We ran rev-vdW-DF2 on CH3N(CH3)CH2C(CH3)O on the (001) face of Al/Cu-terminated η2-CuAl in the b < c < a setting and found that its d_min(C–Al), adsorbate C to surface Al is 2.08 Å, its d_min(O–Al), adsorbate O to surface Al is 1.77 Å, its d_min(N–Al), adsorbate N to surface Al is 2.12 Å, its longest C–C bond in the adsorbed species is 1.54 Å, its C–O bond length in the adsorbate is 1.43 Å and its max. C-N bond length (adsorbate) is 1.51 Å.